DFT results

fluorite-type cobalt disilicide [#225], substitutional Pt on the Co site (Pt_Co) by RPBE (remark: not checked against measurements) => isotropic principal value of the elastic dipole (positive if it expands the crystal) 9.8 eV
the gas-phase dissociation GeH(CF3) → Ge(CF3) + H by r2SCAN-D4//ωB97X-D3(BJ) (remark: not checked against measurements) => bond dissociation energy at 0 K 2.86 eV